Calculated properties

Crystal  Space group  Case  Functional  Remark  Surface energy [J/m2]  observed
TaZrN  P4/nmm, No. 129  (100) surface, 4.6 Å film  DFT-PBE  doubtful: it includes the strain energy of another functional's geometry  2.18  -
tetragonal SrTiO3  I4/mcm  (100) surface, 5.6 Å film  SevenNet-l3i5 (machine-learned potential)  -  0.77  -
TiSiC2  P63mc, No. 186  (11-20) surface, 6.4 Å film  DFT-PBEsol  -  2.16  -
monoclinic CoGe  C2/m  (100) surface, 5.8 Å film  MACE-MPA-0 (machine-learned potential)  -  1.69  -
hcp Ni  P63/mmc, No. 194  (10-10) surface, 12.9 Å film  EAM (force field)  -  1.86  Ni (Fm-3m): mean surface energy = 1.94 J/m² (at melting point, in vacuum, zero creep)
TaNb3Mo2  P-3m1, No. 164  (11-20) surface, 9.1 Å film  DFT-PBE  doubtful: it includes the strain energy of another functional's geometry  2.37  -
InAs  Pa-3, No. 205  (001) surface, 3.7 Å film  DFT-PBE  doubtful: it includes the strain energy of another functional's geometry  0.22  InAs (F-43m): surface energy = 0.43 J/m² (single crystal, (110) face, indentation)
ZrTiN2  R-3m, No. 166  (10-10) surface, 5.4 Å film  PET-OMAD-S (machine-learned potential)  -  2.93  -
akimotoite (MgSiO3)  -  (0001) surface, 9.1 Å film  r2SCAN+rVV10  doubtful: it includes the strain energy of another functional's geometry  1.35  -
Cd2ZnS2Se  P3m1, No. 156  (11-20) surface, 6.2 Å film  DFT-PBE  -  0.30  -
Al2PAs  P3m1, No. 156  (11-20) surface, 6.0 Å film  DFT-PBE  -  0.75  -
InGaAl2N4  Cm, No. 8  (010) surface, 4.9 Å film  DFT (LDA)  doubtful: it includes the strain energy of another functional's geometry  2.18  -
W2Cr5  C2/m, No. 12  (110) surface, 4.0 Å film  DFT-PBEsol  doubtful  3.42  -
Cd2ZnSeTe2  P3m1, No. 156  (11-20) surface, 8.8 Å film  DFT-PBE  doubtful: it includes the strain energy of another functional's geometry  0.19  -
ZrO2  P42/nmc, No. 137  (100) surface, 3.6 Å film  DFT-PBE  doubtful: it includes the strain energy of another functional's geometry  0.77  ZrO2 (tetragonal, P42/nmc): mean surface energy = 0.9 J/m² (powder, nanostructure, surface enthalpy, nanocrystalline, area from XRD crystallite size, oxide melt solution calorimetry)
WPtNi  Imm2, No. 44  (100) surface, 5.4 Å film  DFT-PBEsol  -  2.77  -